Computed values

We ran MS1 on beta-mercury sulfide (+0.75% (001) biaxial strain) and found that its strain energy per atom is 0.313 meV per atom and its half-trace of the in-plane stress tensor (compression negative) is 0.316 GPa.
When HgSn<sub>4</sub>PbSe<sub>6</sub> in P2/m, monoclinic (+3% biaxial strain parallel to (010), zero out-of-plane strain) is calculated with MACE-MPA-0 (machine-learned potential), the strain energy per atom is 14.33 meV per atom and the half-trace of the in-plane stress tensor (compression negative) is 2.571 GPa.
When Mg2AgF5 in Cmcm (+2% biaxial strain in the (001) plane) is calculated with r2SCAN+D4, the strain energy per atom is 4.070 meV per atom and the half-trace of the in-plane stress tensor (compression negative) is 2.625 GPa.
We ran HSEsol on Cu<sub>2</sub>Sr<sub>2</sub>O<sub>5</sub> in Pbam, orthorhombic (ε_[100] = -1.2%, uniaxial) and found that its strain energy per atom is 0.790 meV per atom and its uniaxial stress (tension positive) is -1.790 GPa.
When CuAgCs<sub>2</sub>Br<sub>6</sub> in I4/mmm, tetragonal (+3% (001) biaxial strain) is calculated with r²SCAN, the strain energy per atom is 7.274 meV per atom and the half-trace of the in-plane stress tensor (compression negative) is 1.132 GPa.
When Fe<sub>5</sub>Co in Amm2, orthorhombic (ε_[100] = +2.4%, uniaxial) is calculated with MEAM (force field), the strain energy per atom is 4.802 meV per atom and the uniaxial stress (tension positive) is 5.456 GPa.
When CuHfSiAs in P4/nmm, tetragonal (applied [001]–[100] shear of +1.5%) is calculated with PET-OMAD-S (machine-learned potential), the strain energy per atom is 0.702 meV per atom and the shear component of the stress tensor is 0.993 GPa.
When Pb2HgS2Cl2 in C2/m (+1% biaxial strain in the (001) plane) is calculated with r²SCAN, the strain energy per atom is 1.008 meV per atom and the half-trace of the in-plane stress tensor (compression negative) is 0.619 GPa.
We ran PET-OMat-S (machine-learned potential) on Ba4Ni in Fdd2 (+2% biaxial strain in the (001) plane) and found that its strain energy per atom is 5.226 meV per atom and its half-trace of the in-plane stress tensor (compression negative) is 0.424 GPa.
We ran HSE06 on AlInPSb in P2<sub>1</sub>/m, monoclinic (+2% (001) biaxial strain) (remark: doubtful) and found that its strain energy per atom is 4.727 meV per atom.
When Co6NiTa2V2 in P3m1 (-1.5% biaxial strain in the (0001) plane) is calculated with MACE-MPA-0 (machine-learned potential), the strain energy per atom is 7.783 meV per atom and the half-trace of the in-plane stress tensor (compression negative) is -6.704 GPa.
We ran Stillinger-Weber (force field) on ZnCdS<sub>2</sub> in P-4m2, tetragonal (+1.6% (110) biaxial strain) and found that its strain energy per atom is 3.489 meV per atom and its half-trace of the in-plane stress tensor (compression negative) is 1.547 GPa.
We ran PET-MAD-S 1.6+D3(BJ) (machine-learned potential) on In<sub>3</sub>AlBr<sub>12</sub> in C2, monoclinic (+0.8% (100) biaxial strain) and found that its strain energy per atom is 0.670 meV per atom and its half-trace of the in-plane stress tensor (compression negative) is 0.437 GPa.
When Pb4SnSe2Te3 in Imm2 (+4.5% biaxial strain in the (010) plane, other dimensions held) is calculated with GFN1-xTB (tight binding), the strain energy per atom is 67.71 meV per atom and the half-trace of the in-plane stress tensor (compression negative) is 6.231 GPa.
We ran PBEsol on HfGeO4 in I41/a (+6.75% shear strain between [110] and [001]) and found that its strain energy per atom is 11.14 meV per atom and its shear component of the stress tensor is 4.894 GPa.
We ran OFR2 on MgMnNb<sub>6</sub> in Pm-3, cubic (ε_[111] = -1.6%, uniaxial) and found that its strain energy per atom is 1.207 meV per atom and its uniaxial stress (tension positive) is -1.381 GPa.